{"compound": "CsCl-type GaIr", "method": "r2SCAN", "mean Bader basin volume (Ir) [Å³]": 17.9, "mean Bader basin volume (Ga) [Å³]": 9.8}
{"compound": "Nb2RhSi2", "space_group": "C2/m", "method": "r2SCAN", "electrons per atom (filled shells, Nb 4d)": 4.3, "band centre from the Fermi level (filled shells, Nb 4d) [eV]": -2.57, "electrons per atom (filled shells, Rh 4d)": 8.4, "band centre from the Fermi level (filled shells, Rh 4d) [eV]": -3.62, "electrons per atom (filled shells, Si 3p)": 2.8, "band centre from the Fermi level (filled shells, Si 3p) [eV]": -4.20}
{"compound": "Se3Ti2", "space_group": "R-3", "method": "HSE06", "computed band gap [eV]": 0.65}
{"compound": "Ag3F6I2Nb", "space_group": "C2/m", "method": "r2SCAN", "electron mass (at 4° from the normal to the ab plane) [m_e]": 9.3, "electron mass (at 4° from a) [m_e]": 29}
{"compound": "Ca2FeRuB2", "space_group": "P-4m2", "method": "r²SCAN+rVV10", "colour CIELAB (L*)": 69, "colour CIELAB (a*)": 8, "colour CIELAB (b*)": 9, "colour CIELAB (C*)": 12}
{"compound": "Ba2BiGa3Pt4", "space_group": "P-4m2", "method": "r2SCAN", "states at the Fermi level [per eV per atom]": 0.40}
{"compound": "SrNi2Ge2", "space_group": "P4/nmm", "method": "r2SCAN", "mean Bader basin volume (Sr) [Å³]": 17.1, "mean Bader basin volume (Ni) [Å³]": 15.4, "mean Bader basin volume (Ge) [Å³]": 19.2}
{"compound": "AsBBa3O3", "space_group": "P6_3/mmc", "method": "r2SCAN", "hole mass (in the ab plane) [m_e]": 4.7, "hole mass (along c) [m_e]": 0.29}
{"compound": "Pd5Sb2Sr2", "space_group": "P4/mmm", "method": "r2SCAN", "permittivity at 633 nm (ε1)": 3.9, "permittivity at 633 nm (ε2)": 9.7}
{"compound": "Ba2MgS5Sn", "space_group": "Cmc2_1", "method": "r²SCAN+rVV10", "energy above hull [meV/atom]": 72, "cohesive energy [eV/atom]": 4.42, "density [g/cm³]": 4.12, "formation energy with spin-orbit coupling [eV/atom]": -1.631}
{"compound": "MoNb8W2", "space_group": "C2/m", "method": "r2SCAN", "states at Fermi level with spin-orbit coupling [per eV per atom]": 0.93}
{"compound": "GeHTi2", "space_group": "I4/mcm", "method": "r2SCAN", "nearest neighbours (Ti–H) [Å]": 1.91, "nearest neighbours (Ge–Ge) [Å]": 2.61}